amorphous form of InGaZnO4, Zn atom (bonded to 4 O; 2.71 Å from the defect) at interstitial H (charge +1; as a hydroxyl; nearest metals In at 2.6 Å, Ga at 2.7 Å, Zn at 2.7 Å, Zn at 2.8 Å and Ga at 3.0 Å) | LAK on r²SCAN geometries (remark: such values missed their lab check; a learned potential made the glass) | C_Q(⁶⁷Zn) 27.6 MHz